| Formula | Symmetry | Method | E$_{inv}$ (r2SCAN, negative for inverted bands) [eV] |
|---|---|---|---|
| PbGe$_{2}$ | I4$_{1}$/amd | r²SCAN with spin-orbit coupling | -2.43 |
| Ba$_{2}$CaMgPb$_{2}$ | P-4m2 | r²SCAN with spin-orbit coupling | -0.02 |
| CdBi$_{2}$Se | P6$_{3}$/mmc | r²SCAN with spin-orbit coupling | -1.48 |
| NaBaBi | P63/mmc | r²SCAN with spin-orbit coupling | -0.42 |